DFT results

Q: What does PBEsol on HSE06 geometries give for Zn on Si's site in beta-Si3N4 (P63/m) (charge -1, spin 1/2, about Cs symmetry, nucleus: N with 3 Si at 1.73 to 1.77 Å, 2.85 Å from the atom with the most spin, mean of 2 alike)?
A: The isotropic ¹⁴N hyperfine coupling a is 3.44 MHz, the axial ¹⁴N hyperfine coupling b (A∥ = a + 2b) is 4.70 MHz, the quadrupole coupling eQVzz/h of ¹⁴N is -1.41 MHz and the net spin on the atom (in its Voronoi cell) is 0.088 electrons.